GGA-PBEsol gives LaRhSi [P213] a volume per atom of 21.2 Å³ per atom. Our DFT code (r²SCAN, Freysoldt) gives AlGaN of 90% aluminum composition grown at 1300 °C and Δμ(N) = −0.18 eV with 10^17.6 silicon atoms per cm³ (remark: the most electrons that any dose of the donor gives) a log₁₀(doping limit/cm⁻³) of 17.17. r²SCAN gives Y5I [P-3m1] a heat of formation of -0.27 eV atom⁻¹. r²SCAN predicts that the (0001) surface of Ir5Ga [P63/mcm] has a surface formation energy of 2.10 J/m^2. VASP (PBE-D3) gives SiO2 with the CHA topology at 270 K and 2 bar (pure xenon gas) an adsorption heat of 28.8 kJ/mol and a migration barrier through the crystal of 21.2 RT. PBEsol barriers and modes in the five-frequency model gives Cd impurity in Cu at 445 °C and −0.8 GPa (remark: positive pressure is hydrostatic tension) a log10 of the impurity diffusion coefficient in cm² s⁻¹ of -15.87. DD-r²SCANH with spin-orbit coupling predicts that Li3AgO2 [Ibam] has a DD-r²SCANH direct–fundamental gap difference E_g,dir − E_g of 0.47 eV. r²SCAN predicts that LaWN3 [R3c] has a D_calc of 9.35 g/cm^3, a ΔE vs. competing phases of -93 meV/atom and a cohesion energy of 6.47 eV atom⁻¹. VASP (PBE, rigid bands) gives H|Si1Ge1|Br at −1.5% strain with 5×10¹² electrons per cm² an energy-gap Stark shift of -75 meV and a capacitance equivalent thickness of 1.77 nm. Our DFT code (PBEsol) predicts that Si: silicon with 2 O and 1 S added, and 1 Si removed, in charge state +2, structure eaeafd has an energy change from the start of -1.29 eV. r²SCAN gives MgAlF5 [C2/c] a computed VBM–CBM gap of 7.95 eV. r²SCAN+rVV10 predicts that YAgS2 [I41md] has a net magnetization of 0.00 Bohr magnetons per atom. r²SCAN predicts that Sr3SnSe4 [Pmm2] has a net magnetization of 0.00 Bohr magnetons per atom. r²SCAN+rVV10 predicts that Rb2Zn3O4 [Ibam] has a D_calc of 5.20 g/cm^3, a ΔE vs. competing phases of 15 meV/atom and a cohesion energy of 3.60 eV atom⁻¹. r²SCAN+rVV10 gives elpasolite cesium silver indium chloride a D_calc of 4.11 g/cm^3, a ΔE vs. competing phases of -20 meV/atom and a cohesion energy of 3.28 eV atom⁻¹. LDA against the same mixture gives Y3Cu4Si4 [Immm] (compare: mixture) an energy above the competing phase assemblage in the local-density approximation of -5 meV/atom. GGA-PBEsol predicts that Y2Ni2O7 [Fd-3m] has a heat of formation of -2.10 eV atom⁻¹. r²SCAN predicts that Ge: the Ge(001) surface with 3 O and 2 H added, structure a63769 has an energy change from the start of -2.87 eV. r²SCAN gives BaMgPF [P4/nmm] a D_calc of 3.96 g/cm^3, a ΔE vs. competing phases of -30 meV/atom and a cohesion energy of 4.31 eV atom⁻¹. r²SCAN predicts that Ni2Ta9S6 [P-62m] has an elongation of the Wulff polyhedron of 1.47, a Wulff shape flatness of 1, a Wulff area fraction of the main facet family of 59 %, a mean specific surface energy of the Wulff polyhedron of 1.45 J/m^2, a formation energy of a 5 nm nanoparticle of -0.635 eV atom⁻¹ and a sphericity Ψ of the equilibrium particle shape of 0.92. Our DFT code (PBEsol) gives GaN: the GaN(10−10) surface with 4 Mg added and 3 Ga removed, structure e5631e an energy change from the start of -0.75 eV. optB86b-vdW predicts that Sc2CCl2 [R-3m] has a heat of formation of -1.76 eV atom⁻¹. Our DFT code (r²SCAN) predicts that SnSe doped to 10^18.25 cm⁻³ with sodium and grown at 310 °C with the anion chemical potential a fraction 1 of the way from the anion-poor to the anion-rich limit (remark: an upper limit) has a log10 of the number of compensating elementary charges per cm³ of 12. GGA-PBE predicts that OsAl3 [P63/mmc] has a heat of formation of -0.44 eV atom⁻¹.